TaSeS in Cm
functional: MS-PBEl
remark: doubtful: it includes the strain energy of another functional's geometry
ΔH_mix relative to TaS2 (R-3m) and TaSe2 (R-3m): -1.069 meV atom⁻¹